Simulation summary

crystal, symmetry, case, functional, result
NiAlSi2, R-3m, -, r²SCAN+rVV10, mass density 3.89 g/cc; energy above the convex hull of competing phases 16 meV atom⁻¹; cohesive energy Ec 4.95 eV per atom; total DOS at the Fermi energy 0.22 per eV per atom
Y2Al, Pnma, -, r2SCAN, rms Fermi velocity 2.72 10⁵ m/s
InRhSe2Cl2, P21/m, -, r²SCAN+rVV10, volume 23.7 A^3/atom
PdCu2, I4/mmm, "wavelength: 850, thickness: 10", PBEsol, "minimum plasma energy over polarizations 6.44 eV; ωp,mid/ωp,max (principal values) 0.92; reflectivity at 850 nm 73 %; localised surface plasmon Q factor (−ε1/ε2) for 850 nm light 0.73; L* 83; CIE a* 0.00"